isolated neutral Sc–Ni atom pair, lowest potential curve found, separated-atom asymptote set to zero / scalar-relativistic r2SCAN (remark: not checked against measurements) / potential energy of interaction with the atoms 0.5 Å apart 1070.4 eV / potential energy of interaction with the atoms 0.6 Å apart 546.2 eV / potential energy of interaction with the atoms 0.7 Å apart 294.2 eV / potential energy of interaction with the atoms 0.8 Å apart 168.1 eV / potential energy of interaction with the atoms 0.9 Å apart 99.62 eV / potential energy of interaction with the atoms 1 Å apart 59.20 eV
isolated neutral As–Te atom pair, lowest potential curve found, separated-atom asymptote set to zero / scalar-relativistic LDA (remark: not checked against measurements) / potential energy of interaction with the atoms 0.3 Å apart 10182.6 eV / potential energy of interaction with the atoms 0.35 Å apart 6894.0 eV / potential energy of interaction with the atoms 0.45 Å apart 3416.5 eV / potential energy of interaction with the atoms 0.5 Å apart 2463.5 eV / potential energy of interaction with the atoms 0.6 Å apart 1386.8 eV / potential energy of interaction with the atoms 0.7 Å apart 831.0 eV
an isolated pair of neutral Sb and La atoms, lowest electronic state found, relative to the separate atoms / scalar-relativistic LDA (remark: not checked against measurements) / potential energy of interaction with the atoms 2.4 Å apart -3.311 eV / potential energy of interaction with the atoms 2.6 Å apart -4.084 eV
isolated neutral O–Na atom pair, lowest potential curve found, separated-atom asymptote set to zero / scalar-relativistic Hartree-Fock (remark: not checked against measurements) / potential energy of interaction with the atoms 0.7 Å apart 77.94 eV / potential energy of interaction with the atoms 0.8 Å apart 48.75 eV / potential energy of interaction with the atoms 0.9 Å apart 32.59 eV / potential energy of interaction with the atoms 1 Å apart 22.99 eV / potential energy of interaction with the atoms 1.1 Å apart 16.77 eV / potential energy of interaction with the atoms 1.2 Å apart 10.75 eV
isolated neutral N–W atom pair, lowest potential curve found, separated-atom asymptote set to zero / scalar-relativistic CCSD(T) (remark: not checked against measurements; lacks spin-orbit coupling, which matters here) / potential energy of interaction with the atoms 1.4 Å apart -2.960 eV / potential energy of interaction with the atoms 1.5 Å apart -5.122 eV
isolated neutral Co–Re atom pair, lowest potential curve found, separated-atom asymptote set to zero / scalar-relativistic MP2 (remark: not checked against measurements; lacks spin-orbit coupling, which matters here) / potential energy of interaction with the atoms 1 Å apart 133.1 eV / potential energy of interaction with the atoms 1.1 Å apart 77.43 eV / potential energy of interaction with the atoms 1.2 Å apart 43.97 eV
isolated neutral Ni–Tl atom pair, lowest potential curve found, separated-atom asymptote set to zero / scalar-relativistic LDA (remark: not checked against measurements) / potential energy of interaction with the atoms 0.8 Å apart 474.5 eV / potential energy of interaction with the atoms 0.9 Å apart 290.4 eV
isolated neutral Ge–Pb atom pair, lowest potential curve found, separated-atom asymptote set to zero / scalar-relativistic Hartree-Fock (remark: not checked against measurements) / potential energy of interaction with the atoms 0.8 Å apart 584.8 eV / potential energy of interaction with the atoms 0.9 Å apart 360.1 eV / potential energy of interaction with the atoms 1 Å apart 223.0 eV
isolated neutral Sn–W atom pair, lowest potential curve found, separated-atom asymptote set to zero / scalar-relativistic ωB97M-V (remark: not checked against measurements) / potential energy of interaction with the atoms 0.9 Å apart 446.4 eV / potential energy of interaction with the atoms 1 Å apart 282.1 eV
isolated neutral Si–Cr atom pair, lowest potential curve found, separated-atom asymptote set to zero / scalar-relativistic MP2 (remark: not checked against measurements) / potential energy of interaction with the atoms 0.15 Å apart 11459.2 eV / potential energy of interaction with the atoms 0.2 Å apart 6552.1 eV / potential energy of interaction with the atoms 0.25 Å apart 4171.4 eV / potential energy of interaction with the atoms 0.3 Å apart 2806.0 eV / potential energy of interaction with the atoms 0.35 Å apart 1899.7 eV / potential energy of interaction with the atoms 0.4 Å apart 1325.7 eV
isolated neutral Rh–Hf atom pair, lowest potential curve found, separated-atom asymptote set to zero / scalar-relativistic r2SCAN (remark: not checked against measurements; lacks spin-orbit coupling, which matters here) / potential energy of interaction with the atoms 1.8 Å apart -3.101 eV / potential energy of interaction with the atoms 2 Å apart -4.971 eV
isolated neutral Na–Sn atom pair, lowest potential curve found, separated-atom asymptote set to zero / scalar-relativistic PBE0 (remark: not checked against measurements) / potential energy of interaction with the atoms 2 Å apart 1.565 eV / potential energy of interaction with the atoms 2.2 Å apart 0.118 eV / potential energy of interaction with the atoms 2.4 Å apart -0.664 eV